Simulation summary

Sr₂Sc₂(B₂O₅)(BO₃)₂ [P1̄] / r2SCAN+U, at the ground state's structure / Ce(III) 5d level depth below EC (est.) 0.84 eV
Gd₄Si₂O₇Se₃ [I4₁/amd] / PBEsol, at the ground state's structure / Ce(III) 5d level depth below EC (est.) 0.51 eV
Ba₂SiSe₄ [P2₁/m] / PBEsol, at the ground state's structure / Ce(III) 5d level depth below EC (est.) 0.97 eV
Li₃LuCl₆ [C2] / r2SCAN+U, at the ground state's structure / Ce(III) 5d level depth below EC (est.) 1.63 eV
Gd(SeO₃)Cl [Pnma] / PBEsol, at the ground state's structure / Ce(III) 5d level depth below EC (est.) 0.32 eV
Sr₄SnO₆ [R3̄c] / r2SCAN+U, at the ground state's structure / Ce(III) 5d level depth below EC (est.) 0.21 eV
La₄Al₆O₁₅ [C2/c] / r2SCAN+U, at the ground state's structure / Ce(III) 5d level depth below EC (est.) 0.32 eV
Ca₂YSbO₆ [P2₁/c] / r2SCAN+U, at the ground state's structure / Ce(III) 5d level depth below EC (est.) 0.19 eV